1. tetragonal ordered In₀.₅Ga₀.₅Se [P4/mmm, tetragonal], +3% biaxial strain in the (001) plane: GGA-PBEsol strain normal to the (001) plane -2.576 %
2. rhombohedral CdZnNI [R3m, rhombohedral], on the lattice of MgZnNI: GGA-PBE density of states within about 0.2 eV of the Fermi level 0.124 states/eV per atom
3. orthorhombic CuBS₂ [Amm2, orthorhombic]: rev-vdW-DF2 density 3.658 g/cm³, mean distance to the nearest neighbour 1.937 Å, lattice constant a 3.094 Å, lattice constant b 3.562 Å, lattice constant c 11.41 Å, mean distance from the Cu site to its 5 nearest neighbours 2.407 Å
4. monoclinic Be₃Zn₃S₄Se₂ [Cm, monoclinic], +0.5% uniaxial strain along [001]: PET-OMAD-S (machine-learned potential) energy relative to the unstrained cell 0.160 meV/atom, uniaxial stress, positive in tension 0.579 GPa
5. trigonal ordered Cd₀.₂₅Zn₀.₇₅S [P3m1, trigonal], +2.4% uniaxial strain along [0001]: MACE-MPA-0 (machine-learned potential) energy relative to the unstrained cell 4.007 meV/atom, uniaxial stress, positive in tension 2.492 GPa
6. orthorhombic Ag₃In₃SnSb [Pmm2, orthorhombic]: GGA-PBEsol volume 23.0 Å³ per atom
7. monoclinic ordered Ta₀.₅Nb₀.₅MoS₄ [Pm, monoclinic]: r²SCAN+D3(BJ) density of states within about 0.4 eV of the Fermi level 0.463 states/eV per atom
8. C14 Laves phase TiFe₂: GGA-PBE (remark: doubtful) net moment 0.81 μB per atom
9. rhombohedral PrTiO₃ [R-3c, rhombohedral], +1% biaxial strain in the (0001) plane: GGA-PBE density of states within about 0.2 eV of the Fermi level 1.211 states/eV per atom, spin polarisation near the Fermi level 73.03 %, largest spin moment on one atom 2.179 μB, energy relative to the unstrained cell 2.296 meV/atom, mean in-plane stress, positive in tension 3.084 GPa [measured: unstrained PrTiO3 (phase not stated): ordered moment 1.35 μB (for Pr, 7 K, neutron diffraction)]
10. In3Al3N2P4 [P3m1]: GGA-PBEsol lattice constant a 3.767 Å, lattice constant c 18.81 Å, density 4.147 g/cm³, mean distance to the nearest neighbour 2.237 Å
11. tetragonal Nb₂CN [P4/nmm, tetragonal], -1.6% uniaxial strain along [001]: r2SCAN meta-GGA density of states within about 0.2 eV of the Fermi level 0.404 states/eV per atom, uniaxial stress, positive in tension -10.68 GPa
12. hexagonal Ti₆AlSiC₄ [P-6m2, hexagonal], +3% biaxial strain in the (0001) plane: PET-OMAD-S (machine-learned potential) volume 12.6 Å³ per atom
13. hexagonal WPF [P-6m2, hexagonal]: DFT-LDA density of states within about 0.2 eV of the Fermi level 0.948 states/eV per atom
14. tetragonal ZnPbS₂ [P4mm, tetragonal], at 3 GPa: DFT-LDA (remark: doubtful) density of states within about 0.2 eV of the Fermi level 0.163 states/eV per atom
15. CaSnGe2 [P4/mmm]: PET-OMAD-S (machine-learned potential) shear modulus (Hill average) 23.29 GPa, Young's modulus (Hill average) 61.43 GPa, elastic constant C11 76.28 GPa, elastic constant C12 45.84 GPa, elastic constant C13 44.26 GPa, elastic constant C33 88.51 GPa
16. tetragonal CsO2 [I4/mmm], at 6 GPa: GGA-PBEsol lowest optical phonon at the zone centre (negative if imaginary) 194.7 cm⁻¹